First-principles data

According to rev-vdW-DF2, ordered Hf0.5Zr0.5O2 [I-42m, no. 121] has an E − E(Pmmn ordering) of -0.752 meV/atom.